Computed values

formula  space group  case  method  result
tetragonal Ca3Ag2Si (calcium silver silicide)  P4/mmm, #123  on the lattice of Ca3Ag2Ga  rMS-RPBEl  density of states within about 0.2 eV of the Fermi energy 0.477 states/eV per atom
monoclinic Zr2SSe2Te  Cm, #8  -1.5% uniaxial strain along [010], other dimensions held  r2SCAN+D3(BJ)  density of states within about 0.2 eV of the Fermi energy 0.080 states/eV per atom; total energy per atom referenced to zero strain 2.076 meV/atom; longitudinal stress in uniaxial tension (+) or compression (−) -1.583 GPa
tetragonal AgCu2SbTe4  I-42m, #121  +1.5% biaxial strain in the (110) plane  r2SCAN+D3(BJ)  density of states within about 0.2 eV of the Fermi energy 0.178 states/eV per atom; total energy per atom referenced to zero strain 3.494 meV/atom; mean in-plane normal stress in the tension-positive convention 1.280 GPa
hexagonal intermetallic PdIn  P63/mmc, #194  -  SCAN+rVV10  density of states within about 0.2 eV of the Fermi energy 0.339 states/eV per atom; mean Fermi speed 9.080 10⁵ m/s